First-principles data

Q: What does DFT-PBEsol give for the (110) surface plane of 3C-carborundum (10.8 Å film with H-terminated surfaces)?
A: The electron affinity is 3.36 eV.

In experiments on the (110) surface of Ta (Im-3m), the work function is 4.8 eV (bcc, single crystal, (110) face, thermionic emission).
Task: estimate the DFT-PBEsol result for the (110) surface plane of elemental tantalum (space group #229) (4.7 Å thick film).
Answer: workfunction 4.68 eV